Computed values

r²SCAN+rVV10 predicts that Zr(NEtMe)4 adsorbed on chlorinated rutile TiO2(110), with 2.6 terminal Cl and 2.6 bridging Cl per nm² (molecular adsorbate, areal density 0.44 nm⁻²) (remark: the gap nearly closes, so it's sensitive to the cell and method) has a d_min(Zr_ads-Cl_surf) of 2.76 Å, a largest change in zirconium-nitrogen bond length on adsorption of 0.258 Å, a largest change in carbon-hydrogen bond length on adsorption of -0.012 Å and a largest change in carbon-nitrogen bond length on adsorption of -0.011 Å.